Q: What does r2SCAN molecular dynamics give for the recoil ejection of RuO from the surface of O/Ru(10$\bar{1}$0) at a coverage of 13.1 atoms/nm² (RuO with its shared ligands kicked outward normal to the surface, its Ru bonded to 8 surface Ru and 2 surface O atoms, its O atoms making 2 bonds to surface Ru, Ru 1.59 Å under the uppermost atom, 0.92 nm², 0 K, one run at 10.74 eV recoil)?
A: The restoring force on the RuO group at t = 13.91 fs is 4.77 eV/Å, the restoring force on the RuO group at t = 27.79 fs is 1.93 eV/Å, the restoring force on the RuO group at t = 42.79 fs is 2.73 eV/Å, the restoring force on the RuO group at t = 59.58 fs is 4.08 eV/Å, the restoring force on the RuO group at t = 80.44 fs is 3.06 eV/Å and the restoring force on the RuO group at t = 107.44 fs is 2.10 eV/Å.